DFT results

Within r2SCAN, tetragonal Rb<sub>2</sub>MgSiSe<sub>4</sub> [I-42m] (remark: doubtful) is found to have an electron band mass of 0.59 m0.

Within WC, tetragonal YInGa<sub>2</sub>N<sub>4</sub> [I-4] is found to have an electron band mass of 0.19 m0.

monoclinic Sr<sub>6</sub>S<sub>5</sub>Se [C2/m] was studied in TASK (remark: doubtful), where its electron band mass equals 0.42 m0.

Within r2SCAN+rVV10, rhombohedral Sr<sub>3</sub>Sc<sub>4</sub>O<sub>9</sub> [R-3] is found to have an electron band mass of 0.79 m0.

tetragonal RbCd<sub>4</sub>P<sub>2</sub>As [P4/mmm] was studied in sX-LDA, where its electron band mass equals 0.08 m0.

Within PBEsol, tetragonal Cs<sub>4</sub>TlCl<sub>5</sub> [I4] (remark: doubtful) is found to have an electron band mass of 0.85 m0.

Within SOGGA, Zn2Cd2SeS2Te [Cm] is found to have an electron band mass of 0.09 m0.

tetragonal ordered Ba<sub>0.25</sub>Sr<sub>0.75</sub>ClF [I4mm] was studied in PBEsol, where its electron band mass equals 0.49 m0.

CuAlF6 [R-3] was studied in PBEsol+D3(BJ) (remark: doubtful), where its electron band mass equals 5.18 m0.

SrTa2S6 [P-31m] was studied in PBEsol (remark: doubtful), where its electron band mass equals 0.92 m0.

tetragonal Rb<sub>2</sub>NaAsBr<sub>2</sub>Cl<sub>4</sub> [I4/mmm] was studied in LDA, where its electron band mass equals 0.47 m0.

Within r2SCAN, monoclinic CuBi<sub>3</sub>O<sub>6</sub> [P2/m] (remark: doubtful: two programs disagree under PBEsol) is found to have an electron band mass of 4.55 m0.